Computed values

We ran GGA-PBE on orthorhombic FeCoB [Fmmm, No. 69] and found that its magnetization M is 1.04 μ_B/atom. When kappa-Fe3AlC [Pm-3m] is calculated with r2SCAN meta-GGA, the magnetization M is 0.97 μ_B/atom. We ran HSEsol on a 2D sheet of SbVSe4 and found that its magnetization M is 0.26 μ_B/atom. When tetragonal La3TiAl2O9 [P4/mmm, No. 123] ((001) in-plane biaxial strain of +1%) is calculated with GGA-PBEsol, the magnetization M is 0.05 μ_B/atom. When tetragonal Nb4FeP [P4/mcc, No. 124] is calculated with GGA-PBE, the magnetization M is 0.00 μ_B/atom. When Cu3O4 [Fd-3m] is calculated with AM05, the magnetization M is 0.00 μ_B/atom. When orthorhombic Fe2Ni2O [Cmmm, No. 65] is calculated with GGA-PBEsol, the magnetization M is 1.49 μ_B/atom. We ran revPBE on alpha-MnS [Fm-3m, No. 225] (+2.4% biaxial strain in (001), no Poisson relaxation) (remark: not the ground state) and found that its magnetization M is 2.35 μ_B/atom. We ran GGA-PBEsol on MnP-type FeP [Pnma] (+3% shear strain between [100] and [001]) and found that its magnetization M is 0.00 μ_B/atom. We ran PBE+U on Ca2CuFe2O5 [Cmmm] and found that its magnetization M is 0.00 μ_B/atom. We ran r2SCAN meta-GGA on orthorhombic VSnO4 [Pnc2, No. 30] and found that its magnetization M is 0.17 μ_B/atom. When a sheet of VSnS2Se2 (-1.5% uniaxial strain in its plane, at right angles to a shortest lattice vector) is calculated with AM05, the magnetization M is 0.13 μ_B/atom.